Ga incorporated on the Au sublattice (GaAu) (site 4 of 5) in tetragonal AgAu12Pt3 (P4/mmm, No. 123) (1/24 substitution) was studied in SG4, where its D(E) averaged from about 0.4 eV below to about 0.4 eV above EF equals 0.317 states/eV per atom.
Within DFT (LDA), a neutral Sn antisite on the Rh site (SnRh) (10-fold site) in tetragonal Rh5Sn7 (I4mm, No. 107) (calculated in a cell of 36 atoms) is found to have a D(E) averaged from about 0.4 eV below to about 0.4 eV above EF of 0.364 states/eV per atom.
Within DFT-PBEsol, hexagonal Al3TiZr2 (P6_3/mmc, No. 194) is found to have a D(E) averaged from about 0.4 eV below to about 0.4 eV above EF of 0.945 states/eV per atom.
Within MS-PBEl, a neutral Pd vacancy (site 2 of 4) in Cr2Pd9Sb (P4/mmm) (24-atom cell) is found to have a D(E) averaged from about 0.4 eV below to about 0.4 eV above EF of 0.837 states/eV per atom, a spin polarization P close to the Fermi level of 41.36 %, a net spin magnetic moment per cell of 13.05 μ_B and a highest spin magnetic moment among all atomic sites of 3.416 μ_B.
monoclinic HfSSe2TaTe (C2/m, No. 12) was studied in vdW-DF3-opt2, where its D(E) averaged from about 0.4 eV below to about 0.4 eV above EF equals 0.412 states/eV per atom.
Within DFT-HSE06, tetragonal Fe2Ta5Ti (P-4m2, No. 115) is found to have a D(E) averaged from about 0.4 eV below to about 0.4 eV above EF of 0.618 states/eV per atom.
Within r2SCAN+rVV10, Ag incorporated on the Mo sublattice (AgMo) in tetragonal Mo2NbTi (P4/mmm, No. 123) (1/16 substitution) is found to have a D(E) averaged from about 0.4 eV below to about 0.4 eV above EF of 1.028 states/eV per atom.
A neutral Cu antisite on the Y site (CuY) in cubic Cu4MgY (F-43m, No. 216) (calculated in a cell of 24 atoms) was studied in r2SCAN+SOC, where its D(E) averaged from about 0.4 eV below to about 0.4 eV above EF equals 0.454 states/eV per atom.
Al substituting for Ga in Ti3Cu2Ga (P4/mmm) (1 in 4) was studied in DFT-PBEsol, where its D(E) averaged from about 0.4 eV below to about 0.4 eV above EF equals 1.023 states/eV per atom.
trigonal Ga3Ir2Sc3 (P31m, No. 157) was studied in DFT-HSE06, where its D(E) averaged from about 0.4 eV below to about 0.4 eV above EF equals 0.480 states/eV per atom.
IrZnGa4 (I4/mcm) was studied in TM, where its D(E) averaged from about 0.4 eV below to about 0.4 eV above EF equals 0.418 states/eV per atom.
Within DFT-HSE06, a neutral missing Al atom (VAl) (10-fold site) in orthorhombic Al9Co2Y3 (Immm, No. 71) (calculated in a cell of 28 atoms) is found to have a D(E) averaged from about 0.4 eV below to about 0.4 eV above EF of 0.326 states/eV per atom.